Task: estimate the r2SCAN+rVV10 result for a free-standing (100) slab of antipolar orthorhombic (Pbca) ZrO2 with 12 cation layers (indexed with a = 10.1 Å, b = 5.3 Å, c = 5.1 Å, no adsorbates) (remark: this method missed its lab check).
Answer: change from the bulk in the spacing between cation layers 1 and 2 (counted from the surface, mean of both faces) -2.2 %, change from the bulk in the spacing between cation layers 2 and 3 (counted from the surface, mean of both faces) 0.2 %, change from the bulk in the spacing between cation layers 3 and 4 (counted from the surface, mean of both faces) -0.1 %, change from the bulk in the spacing between cation layers 4 and 5 (counted from the surface, mean of both faces) -0.1 %, change from the bulk in the spacing between cation layers 5 and 6 (counted from the surface, mean of both faces) -0.1 % and change from the bulk in the spacing between cation layers 6 and 7 (counted from the surface, mean of both faces) 0.0 %